Crystal; Case; Method; Remark; Standard deviation of the initial-state In 1s core-level shift across atoms [eV]; Lowest initial-state In 1s core-level shift (CLS) with respect to the mean binding energy [eV]; ΔBE_max(In 1s) (initial-state approximation, referenced to the site average) [eV]
amorphous indium-zinc oxide (1:3 In:Zn); 18 In atoms, pristine, quenched model 6; DFT (r2SCAN); "not checked against measurements; a learned potential made the glass"; 0.15; -0.37; 0.21